r2SCAN+U gives Bi5CoFe4O15 (P1) a Bader volume averaged over Bi sites of 19.1 Å³, a Bader volume averaged over Co sites of 8.9 Å³, a Bader volume averaged over Fe sites of 8.5 Å³ and a Bader volume averaged over O sites of 13.3 Å³.